Simulation summary

* ZnRb4Si2O7 (P-1): HSE06 calculated smallest direct band-gap energy Eg,dir 4.39 eV, calculated band gap with SOC 4.25 eV
* PaLi2Br6 (P-31m): HSE06 calculated smallest direct band-gap energy Eg,dir 3.33 eV
* Ca2SrRb3Cl9 (P-3m1): HSE06 calculated smallest direct band-gap energy Eg,dir 6.36 eV, calculated band gap with SOC 6.22 eV
* C8H12NNaO10 (P-1): HSE06 calculated smallest direct band-gap energy Eg,dir 3.84 eV, calculated band gap with SOC 3.75 eV
* HgInTeI (P3m1): HSE06 calculated smallest direct band-gap energy Eg,dir 1.46 eV, calculated band gap with SOC 1.29 eV, calculated spin-orbit-corrected direct band-gap energy 1.30 eV
* Sr2CaP4 (Fdd2): HSE06 calculated smallest direct band-gap energy Eg,dir 1.63 eV, calculated band gap with SOC 1.49 eV
* C4H14Br4N2Pb (P-1): HSE06 calculated smallest direct band-gap energy Eg,dir 3.25 eV, calculated band gap with SOC 2.43 eV, calculated spin-orbit-corrected direct band-gap energy 2.43 eV
* CuCaTeF (P4/nmm): HSE06 calculated smallest direct band-gap energy Eg,dir 2.74 eV, calculated band gap with SOC 2.52 eV, calculated spin-orbit-corrected direct band-gap energy 2.52 eV
* Sr4PSe2Br (P2/m): HSE06 calculated smallest direct band-gap energy Eg,dir 1.54 eV, calculated band gap with SOC 1.53 eV
* CuSrKH4 (P21/m): r²SCAN calculated smallest direct band-gap energy Eg,dir 2.93 eV
* C14H22N8O12 (P-1): HSE06 calculated smallest direct band-gap energy Eg,dir 4.24 eV, calculated band gap with SOC 4.20 eV
* Li3Rh2US6 (C2/m): HSE06 calculated smallest direct band-gap energy Eg,dir 0.60 eV
* Na2PaUO6 (P21/c): HSE06 calculated smallest direct band-gap energy Eg,dir 3.89 eV
* IrBiAs (P21/c): HSE06 calculated smallest direct band-gap energy Eg,dir 0.60 eV, calculated band gap with SOC 0.34 eV, calculated spin-orbit-corrected direct band-gap energy 0.47 eV
* HgAsP (R3m): GW (G0W0@r2SCAN) calculated smallest direct band-gap energy Eg,dir 1.82 eV, QP renormalization factor Z_VBM 0.76, QP weight at the CBM 0.78, calculated band gap with SOC 0.92 eV, calculated spin-orbit-corrected direct band-gap energy 1.75 eV
* VScSr2O6 (Fm-3m): HSE06 calculated smallest direct band-gap energy Eg,dir 2.74 eV, calculated band gap with SOC 2.67 eV